DFT results

According to transition-state theory on r2SCAN+rVV10, the reaction MoCp2H2 → MoH(C5H5)2* + H* (MoCp2H2 = bis(cyclopentadienyl)dihydridomolybdenum) at a full inhibitor layer of butanethiol (bound by BuSH → C4H9S* + ½ H2; 6.1 per nm²) on bare W(110) (1.48 nm² cell, gas at 10 Pa) (remark: not checked against measurements; from a constrained structure, not a true saddle; other bonds change too; the final products' energy is unknown; the inhibitors move aside, over an unknown barrier; with estimated vibrations) has a log10 of the net rate per site in s⁻¹ at 150 °C, ignoring competing reactions of -81.0, a log10 of the net rate per site in s⁻¹ at 250 °C, ignoring competing reactions of -65.7 and a log10 of the net rate per site in s⁻¹ at 350 °C, ignoring competing reactions of -55.3.
According to transition-state theory on rev-vdW-DF2//r2SCAN+rVV10, the reaction [C6H5O]* + Ru(tmm)(CO)3 → [C6H5O]Ru(tmm)(CO)2* + CO (Ru(tmm)(CO)3 = tricarbonyl(trimethylenemethane)ruthenium) at a full inhibitor layer of phenol (bound by phenol → C6H5O* + ½ H2; 5.6 per nm²), less one molecule per cell, on pristine TiN(100) (1.78 nm² slab cell, gas phase at 10 Pa) (remark: not checked against measurements; from a constrained structure, not a true saddle; the final products' energy is unknown; with estimated vibrations) has a log10 of the net rate per site in s⁻¹ at 150 °C, ignoring competing reactions of -84.3, a log10 of the net rate per site in s⁻¹ at 250 °C, ignoring competing reactions of -68.7 and a log10 of the net rate per site in s⁻¹ at 350 °C, ignoring competing reactions of -58.0.
At the transition-state theory on r2SCAN+rVV10 level, the reaction Ru(EtCp)2 → C14H17Ru* + H* (by C-H scission; Ru(EtCp)2 = bis(ethylcyclopentadienyl)ruthenium) at a full inhibitor layer of (dimethylamino)trimethylsilane (bound by SiMe3(NMe2) → SiC5H14N* + ½ H2; 2.0 per nm²), less one molecule per cell, on bare copper(100) (1.01 nm² slab cell, gas phase at 10 Pa) (remark: not checked against measurements; assumes that the H is carried off; crowded by its periodic images; with estimated vibrations) shows a log10 of the net rate per site in s⁻¹ at 150 °C, ignoring competing reactions of 0.8, a log10 of the net rate per site in s⁻¹ at 250 °C, ignoring competing reactions of 0.5 and a log10 of the net rate per site in s⁻¹ at 350 °C, ignoring competing reactions of 0.3.
According to rev-vdW-DF2//r2SCAN+rVV10, the reaction Ru(EtCp)* + H2 → RuH* + EtCpH on a-Al2O3 (7.2 OH/nm²) bearing O-Ru(EtCp)* formed by O-H* + Ru(EtCp)(NC4H4) → O-Ru(EtCp)* + C4H4NH (surface cell area 1.11 nm²) (remark: not checked against measurements; from a constrained structure, not a true saddle; one patch of a glass that a learned potential made; the precursor's own reaction is doubtful; the reference surface relaxed to a lower form; the slab has a lower form) has a reaction barrier from the adsorbed state of 0.88 eV and a transition-state energy referenced to the reactants at infinite separation of 0.69 eV.
According to transition-state theory on rev-vdW-DF2//r2SCAN+rVV10, the reaction O-H* + MoO2Cl2 → O-MoO2Cl* + HCl at a full inhibitor layer of aniline (bound by aniline + NH2* → C6H6N* + NH3; 3.8 per nm²) on aminated monoclinic HfO2(001) surface with 3.8 NH2 and 3.8 OH groups per nm² (all in bridging sites) (1.06 nm² slab cell, gas phase at 10 Pa) (remark: not checked against measurements; from a constrained structure, not a true saddle; other bonds change too; the slab has a lower form; with estimated vibrations) has a log10 of the net rate per site in s⁻¹ at 250 °C, ignoring competing reactions of -14.6, a log10 of the net rate per site in s⁻¹ at 400 °C, ignoring competing reactions of -11.5 and a log10 of the net rate per site in s⁻¹ at 550 °C, ignoring competing reactions of -9.5.
According to transition-state theory on HSE06-D3(BJ)//r2SCAN+rVV10, the reaction Mo(PhEt)(PhEt·H)* + H2 → Mo(PhEt·H)(H2)* + PhEt (with the co-reactant's H-H bond parted) on amorphous SiO2 with 4.1 OH per nm² after the reaction O-H* + Mo(PhEt)2 → O-Mo(PhEt)(PhEt·H)* (1.45 nm² slab cell, gas phase at 10 Pa) (remark: not checked against measurements; a lower path may exist; a structure isn't fully relaxed; one patch of a glass that a learned potential made; the adsorbed product is no minimum; the precursor's own reaction is doubtful; the slab has a lower form) has a log10 of the net rate per site in s⁻¹ at 450 °C, ignoring competing reactions of -6.3.
At the transition-state theory on r2SCAN+rVV10 level, the reaction Ru(tmm)(CO)3 → C7H5O3Ru* + H* (by C-H scission; Ru(tmm)(CO)3 = tricarbonyl(trimethylenemethane)ruthenium) at a full inhibitor layer of (3-aminopropyl)triethoxysilane (bound by APTES → SiC9H22NO3* + ½ H2; 1.3 per nm²) on bare ruthenium(0001) (1.57 nm² slab cell, gas phase at 10 Pa) (remark: not checked against measurements; assumes that the H is carried off; with estimated vibrations) shows a log10 of the net rate per site in s⁻¹ at 150 °C, ignoring competing reactions of 2.1, a log10 of the net rate per site in s⁻¹ at 250 °C, ignoring competing reactions of 1.4 and a log10 of the net rate per site in s⁻¹ at 350 °C, ignoring competing reactions of 1.0.
At the r2SCAN+rVV10 level, the reaction O-[C5H13O2Si]* + MoO2Cl2 → O-MoOCl2(O[C5H13O2Si])* at a full inhibitor layer of trimethoxy(propyl)silane (bound by Si(nPr)(OMe)3 + H* → SiC5H13O2* + CH4O; 2.0 per nm²), less one molecule per cell, on amorphous WO3 with 4.1 × 10¹⁴ OH/cm² (model of W native oxide) (surface cell area 1.46 nm²) (remark: not checked against measurements; from a constrained structure, not a true saddle; one patch of a glass that a learned potential made) shows a transition-state energy referenced to the reactants at infinite separation of 0.92 eV and a reaction barrier from the adsorbed state of 1.82 eV.
At the transition-state theory on ωB97M-V//r2SCAN+rVV10 level, (cyclopentadienyl)tris(dimethylamido)hafnium adsorbed on Cl- and NH-capped β-Si3N4(0001) (6.0 and 6.0 sites/nm², respectively) (surface cell area 1.50 nm²) (remark: not checked against measurements) shows a log10 of the rate coefficient for molecular desorption in s⁻¹ at 150 °C of 11.4 and a log10 of the rate coefficient for molecular desorption in s⁻¹ at 250 °C of 12.8.
At the ωB97M-V//r2SCAN+rVV10 level, tetrakis(ethylmethylamido)hafnium adsorbed on (110) face of silicon in which every outermost atom carries one hydrogen atom (surface cell area 1.25 nm²) (remark: not checked against measurements; crowded by its periodic images) shows an energy change on adsorption of the intact molecule (negative if bound) of -0.86 eV.